First-principles data

We ran DFT (LDA) on tetragonal NbSnAs (P4/nmm) and found that its calculated band gap is 0.00 eV.